Simulation summary

At the HSE level, a substitutional aluminum impurity at the boron site in lithium tetracyanoborate (LiBC4N4) (space group No. 215) (1 in 4) (remark: doubtful: it includes the strain energy of another functional's geometry) shows a ΔE_sub of 0.08 eV.
According to GGA-PBEsol, the LaY4Al2 (10-11) surface (space group No. 166) (4.5 Å film) has a specific surface energy of 1.35 J/m2.